Within r²SCAN, Hf4 Ni2 P1 Sb1 (Pm) is found to have a Fermi-level DOS including spin-orbit effects of 0.61 per eV per atom.
B1 Ti1 W1 (Fmmm) was studied in r²SCAN, where its Fermi-level DOS including spin-orbit effects equals 0.61 per eV per atom and its SOC-corrected cohesive energy equals 6.67 eV/atom.
Au1 Mg1 Pt1 Sc1 (F4̄3m) was studied in r²SCAN, where its Fermi-level DOS including spin-orbit effects equals 0.42 per eV per atom.
Hf2 Ir2 Mg1 (P4/mbm) was studied in r²SCAN, where its Fermi-level DOS including spin-orbit effects equals 0.53 per eV per atom and its SOC-corrected cohesive energy equals 6.09 eV/atom.
Within r²SCAN, Ir2 Ta1 V5 (P4̄m2) is found to have a Fermi-level DOS including spin-orbit effects of 0.47 per eV per atom and a SOC-corrected cohesive energy of 5.97 eV/atom.
Within r²SCAN, Ba4 Li1 Tl3 (R3̄m) is found to have a Fermi-level DOS including spin-orbit effects of 0.76 per eV per atom.
Ir1 Rh2 Y3 (P3̄m1) was studied in r²SCAN, where its Fermi-level DOS including spin-orbit effects equals 0.41 per eV per atom and its SOC-corrected cohesive energy equals 5.73 eV/atom.
La1 Ni1 Pu1 S4 (P2₁/m) was studied in r²SCAN, where its Fermi-level DOS including spin-orbit effects equals 0.51 per eV per atom.
Sc3Ir7P4 (C2/m) was studied in r²SCAN, where its Fermi-level DOS including spin-orbit effects equals 0.33 per eV per atom and its SOC-corrected cohesive energy equals 6.02 eV/atom.
Within r²SCAN, Ge1 Hf1 Rh2 (I4/mmm) is found to have a Fermi-level DOS including spin-orbit effects of 0.18 per eV per atom.
Fe1 Sn3 Y1 (Amm2) was studied in r²SCAN, where its Fermi-level DOS including spin-orbit effects equals 0.42 per eV per atom.
Mo5 W3 (Amm2) was studied in r²SCAN, where its Fermi-level DOS including spin-orbit effects equals 0.45 per eV per atom.
Within r2SCAN+rVV10, I2 Os1 Th2 (R3̄m) is found to have a Fermi-level DOS including spin-orbit effects of 0.24 per eV per atom.
Ag1 Au12 Pd5 (C2/m) was studied in r²SCAN, where its Fermi-level DOS including spin-orbit effects equals 0.31 per eV per atom.
Within r²SCAN, Au1 La1 Y1 (P4/nmm) is found to have a Fermi-level DOS including spin-orbit effects of 0.92 per eV per atom.
Within r²SCAN, Fe1 Pt1 V6 (Amm2) is found to have a Fermi-level DOS including spin-orbit effects of 0.73 per eV per atom and a SOC-corrected cohesive energy of 4.93 eV/atom.
Ta5 W11 (Pm) was studied in r²SCAN, where its Fermi-level DOS including spin-orbit effects equals 0.37 per eV per atom and its SOC-corrected cohesive energy equals 7.66 eV/atom.
Within r²SCAN, Ir6 Mn1 Ti5 (P2/m) is found to have a Fermi-level DOS including spin-orbit effects of 0.65 per eV per atom and a SOC-corrected cohesive energy of 6.28 eV/atom.
HfMn3 (P3m1) was studied in r²SCAN, where its Fermi-level DOS including spin-orbit effects equals 0.58 per eV per atom and its SOC-corrected cohesive energy equals 4.04 eV/atom.
Ta6 Ti1 W5 (Immm) was studied in r²SCAN, where its Fermi-level DOS including spin-orbit effects equals 0.80 per eV per atom and its SOC-corrected cohesive energy equals 7.39 eV/atom.
Al1 Ge1 Li4 Pt2 (P4̄m2) was studied in r²SCAN, where its Fermi-level DOS including spin-orbit effects equals 0.32 per eV per atom.
Within r²SCAN, Ga9 La11 Pt4 (Cmmm) is found to have a Fermi-level DOS including spin-orbit effects of 0.53 per eV per atom.
Y6Ni2Ir (Immm) was studied in r²SCAN, where its Fermi-level DOS including spin-orbit effects equals 0.70 per eV per atom and its SOC-corrected cohesive energy equals 4.84 eV/atom.
Within r²SCAN, Hf2 In1 Mo1 (P4/mmm) is found to have a Fermi-level DOS including spin-orbit effects of 0.52 per eV per atom.
RhAuSn4 (P4/mmm) was studied in r²SCAN, where its Fermi-level DOS including spin-orbit effects equals 0.35 per eV per atom.
Ag2 Au1 Pd3 (P2₁/m) was studied in r²SCAN, where its Fermi-level DOS including spin-orbit effects equals 0.54 per eV per atom.
Within r²SCAN, Pd7 Sb1 Te2 (I4/mmm) is found to have a Fermi-level DOS including spin-orbit effects of 0.50 per eV per atom.
Fe1 Ru1 Ta2 (Fm3̄m) was studied in r²SCAN, where its Fermi-level DOS including spin-orbit effects equals 0.56 per eV per atom and its SOC-corrected cohesive energy equals 6.67 eV/atom.
Y3Cu2Au (P-3m1) was studied in r²SCAN, where its Fermi-level DOS including spin-orbit effects equals 0.48 per eV per atom.
Within r²SCAN, Al1 Bi2 Sc6 (P6̄2m) is found to have a Fermi-level DOS including spin-orbit effects of 0.69 per eV per atom.
Within r²SCAN, AuSc4Se2S (P2/m) is found to have a Fermi-level DOS including spin-orbit effects of 0.55 per eV per atom.
Ta5Ru6Zn (Cmmm) was studied in r²SCAN, where its Fermi-level DOS including spin-orbit effects equals 0.82 per eV per atom and its SOC-corrected cohesive energy equals 6.73 eV/atom.